chlorine-passivated silicon (110) surface, neutral N atom on Si's site, lateral cell area of 1.25 nm² by RPBE//r2SCAN+rVV10 (remark: r2SCAN+rVV10 missed its lab check; includes the strain of a crowded layer) => segregation energy from the sixth atomic layer to the top atomic layer, with that site's Cl gone to the gas as ½ Cl2 (negative if favourable) -1.83 eV